Computed values

[r²SCAN ΔSCF on r²SCAN+rVV10 geometries] amorphous SiO2 with 4.1 OH per nm², S atom (in O2S; bonded to 2 O, and to O of the surface) of reacted SO2 (inserted into a surface Si-O bond), coverage 0.69 per nm² (remark: its lab check passed, but had no case like this; one small patch, and a learned potential made the glass; the surface is metastable, as it has a lower form; other products may be lower): core-level S 2p3/2 binding energy (from the vacuum level of the adsorbate-free surface, calibrated to one measured line) = 174.13 eV